Computed values

r²SCAN-D4//PBE0-D3(BJ) predicts that the gas-phase reaction MoF6 + H2O → MoF5(OH) + HF (remark: not checked against measurements; the barrier from the reactants' complex may be much higher) has an activation enthalpy at 298 K (one step, from separated reactants) of 48.1 kJ/mol.
DFT-r2SCAN gives the 12 O atoms (those within 4 Å of the defect) at interstitial H (charge -1; as H on metal; nearest metals Zn at 1.7 Å, Ga at 1.9 Å, Zn at 2.6 Å, Ga at 2.9 Å and In at 3.0 Å) in a-InGaZnO (In:Ga:Zn = 1:2:1) (remark: not checked against measurements; a learned potential made the glass; usually not the lowest form at this charge; includes a lasting rearrangement of the glass; without the cell's charged background, about 0.2 eV higher per unit of positive charge) a mean initial-state O 1s binding-energy shift (relative to the same atoms without the defect) of -0.15 eV.
DFT-HSE06 predicts that Nb_Mo–H_ad complex in free-standing monolayer 2H-MoS2 (remark: the same atoms are lower as another defect; such sites, shapes and spins missed their lab check) has a net spin moment (charge 0) of 0.0 μB, a distance from the Nb atom to its nearest neighbour, S (charge 0) of 2.42 Å, a Bader charge of the Nb atom (charge 0) of 1.68 e, a distance from the H atom to its nearest neighbour, S (charge 0) of 1.35 Å, a height of the H atom above the sheet's outer atomic plane (charge 0) of 1.26 Å and a Bader charge of the H atom (charge 0) of 0.08 e.
DFT-r2SCAN predicts that a Zn atom (neighbours O at 1.91, 1.92, 1.98 and 2.07 Å; nearest metal Zn at 2.98 Å) in a-InGaZnO (In:Ga:Zn = 3:1:1) (defect-free, quenched sample 1) (remark: not checked against measurements; a learned potential made the glass) has an initial-state Zn 1s binding-energy shift (relative to its element's mean in the defect-free film) of -0.14 eV.
B2GP-PLYP-D3(BJ)//ωB97X-D3(BJ) gives the gas-phase dissociative electron attachment e⁻ + GaMe(PH3) → Ga(PH3) + CH3⁻ (remark: not checked against measurements) a thermochemical threshold energy at 0 K of 2.58 eV.
DFT-r2SCAN predicts that an O atom (bonded to 3 In and 1 Zn; 2.84 Å from the defect) at interstitial H (charge -1; as a hydroxyl; nearest metals In at 2.6 Å, Ga at 2.7 Å, In at 2.7 Å, In at 3.1 Å and Zn at 3.2 Å) in a-InGaZnO (In:Ga:Zn = 10:1:1) (remark: such values missed their lab check; a learned potential made the glass; metals trap two of the electrons, and in HSE06 such forms are almost never as stable as charge +1; includes a lasting rearrangement of the glass) has a quadrupole coupling C_Q of ¹⁷O of -2.16 MHz and a field-gradient asymmetry η of 0.72.
DFT-PBEsol predicts that rutile-structured TiO2 with 2 aluminum substituted for titanium and 1 missing oxygen atom per 16 formula units (lowest arrangement found, (101) film clamped to the lattice of RuO2, space group P1) (remark: not checked against measurements; the rutile cell can't hold a distortion that may lower it; for one orientation of the dopants) has a strain energy relative to the stress-free cell of 11.5 meV per formula unit, a mean in-plane stress (positive if tensile) of -3.9 GPa, a strain imposed on the film's plane through the basal lattice constant (positive if tensile) of -2.48 % and a strain imposed on the film's plane through lattice constant c (positive if tensile) of 5.49 %.
optB88-vdW//rev-vdW-DF2 predicts that the cyclo[C(O)CH2CHCHCHCH2CH2CH] surface species on copper (111) (remark: the same calculation in rev-vdW-DF2 missed its lab check) has a formation energy (against H2O(g), CH4(g) and H2(g)) of 8.51 eV.
transition-state theory on PBE0-D3(BJ) gives the gas-phase reaction As(OiPr)3 → As(OH)(OiPr)2 + propene (remark: not checked against measurements) a log10 of the high-pressure rate constant in s⁻¹ (200 °C) of -12.5, a log10 of the high-pressure rate constant in s⁻¹ (300 °C) of -7.9 and a log10 of the high-pressure rate constant in s⁻¹ (400 °C) of -4.7.
r²SCAN+rVV10 gives a Si atom (in H6NSi3; bonded to 2 H and N, and to O of the surface; one of 2 alike) of reacted trisilylamine (split into H6NSi3 (on Mo and O) and 3 × H (on Mo)) on (110) surface of molybdenum with a 2×1 superstructure of oxygen in threefold hollows at half-monolayer coverage (coverage 0.89 per nm²) (remark: other products may be lower) a shortest bond length Si-H of 1.47 Å, a longest bond length Si-H of 1.48 Å, a bond length Si-N of 1.72 Å, a bond length Si-O (to the surface) of 1.69 Å and a height above the adsorbate-free surface's top heavy atom of 1.9 Å.
dielectric-dependent range-separated hybrid r²SCAN gives Zr on Mo's site beside a vacancy of Se in free-standing monolayer 2H-MoSe2 (remark: such values missed their lab check) a transition level above valence band (-1/-2) of 1.80 eV, a transition level below conduction band (-1/-2) of 0.64 eV and a transition level relative to the vacuum level (-1/-2) of -4.19 eV.
r²SCAN-D4/SMD//B3LYP-D4 predicts that the aqueous cleavage of the Si-Ge bond of Si(OH)3-GeH3 (a cluster model of SiGe) by HF2⁻ (3 further explicit waters, etchant at 1 mol/L, associative path) (remark: this method missed its lab check; ωB97M-V's barriers for Ge and SiGe are far above those from measured etch rates) has a Gibbs energy barrier at 25 °C (largest rise from the reactants or any minimum reached first) of 37.7 kJ/mol and a log10 of the Eyring rate per bond in s⁻¹ (25 °C, 1 mol/L of etchant) of 6.2.